{"compound": "CuNiCo", "space_group": "P3m1", "method": "r2SCAN+rVV10", "remark": "doubtful: it includes the strain energy of another functional's geometry", "ΔH_f [eV atom⁻¹]": 0.06}